Calculated properties

## amorphous InGaZnO$_{4}$ with a low mass density of 4.75 g cm⁻³, Ga atom (bonded to 4 O; 3.86 Å from the defect) at an O vacancy (charge +2; the missing O was bonded to 2 In and 1 Zn; nearest metals Zn at 2.4 Å, Zn at 2.8 Å, In at 2.9 Å, Ga at 3.9 Å and Zn at 4.0 Å)
r2SCAN results
remark: not checked against measurements; a learned potential made the glass; includes a lasting rearrangement of the glass; without the cell's charged background, about 0.2 eV higher per unit of positive charge; with the core hole its sign may differ
initial-state Ga 1s binding-energy shift (relative to its element's mean in the defect-free film): 0.41 eV
initial-state Ga 1s binding-energy shift (relative to the same atom without the defect): -0.02 eV

## amorphous ternary oxide containing gallium and zinc in a mole ratio of 1 to 5, Ga atom (neighbours O at 1.83, 1.83, 1.99 and 2.21 Å; H at 1.60 Å; nearest metal Zn at 2.91 Å; 1.6 Å from the defect) at an O vacancy holding one H (charge -1; as H on metal; the missing O was bonded to 2 Ga and 1 Zn; nearest metals Ga at 1.7 Å, Zn at 1.8 Å, Ga at 2.5 Å, Zn at 3.1 Å and Zn at 3.3 Å)
r2SCAN results
remark: not checked against measurements; a learned potential made the glass; metals trap two of the electrons, and in HSE06 such forms are almost never as stable as charge +1; without the cell's charged background, about 0.2 eV higher per unit of positive charge; with the core hole its sign may differ
initial-state Ga 1s binding-energy shift (relative to its element's mean in the defect-free film): -0.03 eV
initial-state Ga 1s binding-energy shift (relative to the same atom without the defect): -0.03 eV

## amorphous Ga$_{2}$O$_{3}$, Ga atom (bonded to 4 O; 3.73 Å from the defect) at an O vacancy (charge 0; the missing O was bonded to 3 Ga; nearest metals Ga at 1.3 Å, Ga at 1.8 Å, Ga at 1.9 Å, Ga at 3.2 Å and Ga at 3.4 Å)
r2SCAN results
remark: not checked against measurements; a learned potential made the glass; includes a lasting rearrangement of the glass; with the core hole its sign may differ
initial-state Ga 1s binding-energy shift (relative to its element's mean in the defect-free film): -0.55 eV
initial-state Ga 1s binding-energy shift (relative to the same atom without the defect): -0.39 eV

## amorphous ternary oxide containing gallium and zinc in a mole ratio of 5 to 1, Ga atom (bonded to 4 O; 2.90 Å from the defect) at an O vacancy holding two H (charge 0; as two H on metals; the missing O was bonded to 2 Ga and 2 Zn; nearest metals Zn at 1.8 Å, Ga at 2.0 Å, Ga at 2.1 Å, Zn at 2.3 Å and Ga at 3.3 Å)
r2SCAN results
remark: not checked against measurements; a learned potential made the glass; with the core hole its sign may differ
initial-state Ga 1s binding-energy shift (relative to its element's mean in the defect-free film): 0.41 eV
initial-state Ga 1s binding-energy shift (relative to the same atom without the defect): 0.10 eV